DFT results

When the (110) surface of Hf3TiPd2 (space group P4mm) (6.8 Å film) is calculated with DFT-r2SCAN, the surface energy σ is 2.03 J/m². When Ca₂PbSnO₆(010) surface (space group P2₁/c) (11.6 Å thick film) is calculated with DFT-r2SCAN, the surface energy σ is 1.28 J/m². When the (100) surface of SrTcO3 (space group C2/m) (6.1 Å film) is calculated with DFT-PBEsol, the surface energy σ is 0.48 J/m². We ran DFT (LDA) on Mg₂AgAlS₄(100) surface (space group I4̄2m) (14.2 Å thick film) (remark: doubtful: it includes the strain energy of another functional's geometry) and found that its surface energy σ is 0.99 J/m². When Ca₂NH(112̄0) surface (space group R3̄m) (14.1 Å thick film) is calculated with HISS (remark: doubtful: it includes the strain energy of another functional's geometry), the surface energy σ is 1.30 J/m². We ran r²SCAN+SOC on Pt₃CuAl₂(110) surface (space group P4/mmm) (8.0 Å thick film) (remark: doubtful: it includes the strain energy of another functional's geometry) and found that its surface energy σ is 1.69 J/m². When RbLiBr₂(001) surface (space group P4/nmm) (9.6 Å thick film) is calculated with DFT-PBEsol, the surface energy σ is 0.10 J/m². When Sc₄FeZn₃(110) surface (space group P4/mmm) (9.1 Å thick film) is calculated with DFT-r2SCAN (remark: doubtful), the surface energy σ is 1.30 J/m². When the (100) surface of FrAgF5 (space group C2/m) (4.4 Å film) is calculated with DFT-HSE06 (remark: doubtful: it includes the strain energy of another functional's geometry), the surface energy σ is 0.06 J/m². When Ir₂O₂F₃(001) surface (space group C2/c) (5.4 Å thick film) is calculated with DFT-PBEsol, the surface energy σ is 1.30 J/m². When Mg₅AgSn₄(110) surface (space group P4/mmm) (9.4 Å thick film) is calculated with DFT-PBEsol, the surface energy σ is 0.59 J/m². When CoNiTe₄(010) surface (space group C2/m) (7.7 Å thick film) is calculated with DFT-PBEsol, the surface energy σ is 0.82 J/m². When the (110) surface of CaLaNiCu (space group Amm2) (4.3 Å film) is calculated with DFT-r2SCAN, the surface energy σ is 0.86 J/m². We ran DFT-r2SCAN on the (001) surface of CsO4Br (space group I41/amd) (7.4 Å film) and found that its surface energy σ is 0.11 J/m². When NbW₂Mo(110) surface (space group F4̄3m) (9.0 Å thick film) is calculated with HSE12 (remark: doubtful: it includes the strain energy of another functional's geometry), the surface energy σ is 3.45 J/m². When AuGaSe₂(101) surface (space group I4̄2m) (10.3 Å thick film) is calculated with r²SCAN+D3(BJ)-ATM+SOC (remark: doubtful: it includes the strain energy of another functional's geometry), the surface energy σ is 0.36 J/m². When the (001) surface of RuAsSe (space group P21/c) (14.1 Å film) is calculated with PET-OMat-S (machine-learned potential), the surface energy σ is 0.87 J/m². We ran BLYP on Ga₂BAs₂Sb(100) surface (space group Imm2) (9.7 Å thick film) (remark: doubtful: it includes the strain energy of another functional's geometry) and found that its surface energy σ is 0.39 J/m². When the (100) surface of MgY2Ga2 (space group P4/mbm) (3.7 Å film) is calculated with DFT-r2SCAN, the surface energy σ is 1.39 J/m². We ran DFT-r2SCAN on the (100) surface of In5PAs4 (space group Imm2) (8.6 Å film) and found that its surface energy σ is 0.59 J/m². We ran SevenNet-l3i5 (machine-learned potential) on Li₄BaAs₂(101̄1) surface (space group R3̄m) (11.4 Å thick film) and found that its surface energy σ is 0.44 J/m². We ran HISS on Fe₈Si(101) surface (space group I4/mmm) (12.5 Å thick film) (remark: doubtful: it includes the strain energy of another functional's geometry) and found that its surface energy σ is -1.28 J/m². We ran DFT-PBEsol on TiNb₃C₂N₂(100) surface (space group I4/mmm) (4.4 Å thick film) and found that its surface energy σ is 1.68 J/m². We ran DFT-r2SCAN on the (0001) surface of Mg3YCu3 (space group P63/m) (4.4 Å film) and found that its surface energy σ is 1.12 J/m².